{"compound": "interstitial H near the interface of SiO2 on GaN(1-100)", "system": "5.3 Å into the GaN from interface 1, bonded to 1 N at charge +1, bonded to 3 Ga at charge -1", "method": "HSE06", "remark": "one site in one model; one charge is only metastable; its depth differs with its charge; this method missed its lab check", "(+1/0) charge transition level above the VBM of GaN [eV]": 3.64, "trap level (+1/0) below EC of GaN [eV]": -0.43, "(+1/0) charge transition level above the VBM of amorphous SiO2 [eV]": 4.53, "energy from the +1/0 transition level up to the amorphous SiO2 CBM [eV]": 2.94}
{"compound": "a Si dangling bond (backed by three N) with added SH near the interface of Si3N4 on the polar faces of GaN", "system": "1.0 Å into the amorphous Si3N4 from interface 2, the N face, (000-1), of GaN against Si3N4", "method": "HSE06", "remark": "one site in one model; a metastable level; a lower structure may be missing; the passivant also bonds to other atoms; the passivant doesn't stay bonded at the defect; the defect moves or rebonds away from this site; this method missed its lab check", "(+4/+3) charge transition level above the VBM of GaN [eV]": 1.42}
{"compound": "C-on-N substitution close to the Al2O3/GaN(0001) heterointerface", "system": "interface 1 (Al2O3 on Ga-polar GaN(0001)), 1.5 Å into the GaN", "method": "r²SCAN", "remark": "one site in one model; one charge is only metastable; the same calculation in HSE06 missed its lab check", "(+1/0) charge transition level above the VBM of GaN [eV]": -0.57}
{"compound": "N-vacancy–2F complex near the interface of a HfO2 overlayer on GaN(0001)", "system": "interface 1 (HfO2 on Ga-polar GaN(0001)), 1.5 Å into the GaN", "method": "HSE06", "remark": "one site in one model; a metastable level; this method missed its lab check", "(0/-1) charge transition level above the VBM of GaN [eV]": 2.87}
{"compound": "interstitial hydrogen close to the interface between Al2SiO5 and GaN(0001)", "system": "interface 1: Ga-face GaN(0001)/Al2SiO5, 3.9 Å into GaN, coordination: 1 N (q = +1), 3 Ga (q = -1)", "method": "HISS", "remark": "one site in one model; its depth differs with its charge; the same calculation in HSE06 missed its lab check", "(+1/-1) charge transition level above the VBM of GaN [eV]": 3.33}
{"compound": "Al vacancy near the interface of Al0.25Ga0.75N strained in-plane to the GaN(0001) lattice", "system": "in Al0.25Ga0.75N, 4.2 Å from interface 1 (GaN (0001), Ga face, against Al0.25Ga0.75N), 4 N first neighbours", "method": "r²SCAN", "remark": "one site in one model; one charge is only metastable; the defect moves or rebonds away from this site; the same calculation in HSE06 missed its lab check", "(+4/+3) charge transition level above the VBM of GaN [eV]": -0.42}
{"compound": "Ga vacancy near the pseudomorphic Al0.5Ga0.5N/GaN(0001) interface", "system": "in Al0.5Ga0.5N, 4.1 Å from interface 1 (GaN (0001), Ga face, against Al0.5Ga0.5N), 4 N first neighbours", "method": "r²SCAN", "remark": "one site in one model; one charge is only metastable; a broken-symmetry spin state; the same calculation in HSE06 missed its lab check", "(+1/0) charge transition level above the VBM of GaN [eV]": -0.02}